Calculations on the (110) surface of TiW2N5 [Cmcm] with r2SCAN meta-GGA yield an E_vac − EF of 4.2 eV.
With r²SCAN+U, we obtain for TiV9O25 [P1] an E_compound − E_competing phases of 39 meV/atom.
With r2SCAN meta-GGA, we obtain for Ru3Ba6O14 [P3] a heat of formation of -2.1 eV atom⁻¹.
Calculations on Rb3HoO3 [C2/m] with r2SCAN meta-GGA yield a heat of formation of -2.1 eV atom⁻¹.
Calculations on double perovskite Ba2MgWO6 [Fm-3m] (ion: H, by: interstitial, directions: 3) with r²SCAN (on a learned potential's structures, which DFT didn't relax again where its forces were small, with any size correction from that potential's own relaxations) yield an activation barrier for interstitial hydrogen migration in three dimensions of 0.78 eV.
Calculations on BiTlO2 [C2/c] with r2SCAN meta-GGA yield a K0 of 19 GPa.
Calculations on Al3Ru4Ta [P4/mmm] with r2SCAN meta-GGA yield a calculated density of 9.96 g/cm³, an E_compound − E_competing phases of -3 meV/atom, a cohesive energy Ec of 6.27 eV atom⁻¹ and a total density of states (TDOS) at EF of 0.49 per eV per atom.
With r2SCAN meta-GGA, we obtain for the Lu2C(01-13) surface [P-3m1] an E_vac − EF of 3.1 eV.
Calculations on Li2MgSiTe2Se2 [P1] with derived from HSE06, and from the study of doping limits (r²SCAN+rVV10, against HSE06's band edges) yield a separation of the n-type and p-type Fermi-level pinning energies of 0.76 eV.
Calculations on Sr4Bi2O [I4mm] with HSE06 with spin-orbit coupling yield a calculated E_gap of 0.9 eV.
Calculations on Ni5Fe4S4 [I4/m] with r2SCAN meta-GGA yield a weighted surface energy γ̄ (Wulff shape) of 0.68 J/m2, a Wulff area fraction of the main facet family of 56 %, a flatness of the crystal's equilibrium form of 1, an elongation of the equilibrium crystal shape of 1.6 and a nanoparticle formation energy (size 5 nm) of -0.174 eV atom⁻¹.
With r2SCAN meta-GGA, we obtain for the β′-MoO3(001) surface an ionisation energy of 8.0 eV. Measurements on MoO3 (Pnma) find an ionisation energy of 9.5 eV.
With r²SCAN+U+rVV10, we obtain for the TlFeCO6Se(0001) surface [R3] (remark: may be polar) an E_surf of 0.4 J/m2.
With r²SCAN+rVV10, we obtain for CdPdHf2O7 [Cmcm] a calculated density of 9.06 g/cm³ and a cohesive energy Ec of 6.04 eV atom⁻¹.
Calculations on InZn6Cd4LiS12 [P2/m] with r²SCAN+rVV10 yield a magnetic moment of 0.0 μB/atom.
With r2SCAN meta-GGA, we obtain for Sc6N [P-31m] a calculated density of 3.17 g/cm³, a cohesive energy Ec of 4.71 eV atom⁻¹ and a total density of states (TDOS) at EF of 0.295 per eV per atom.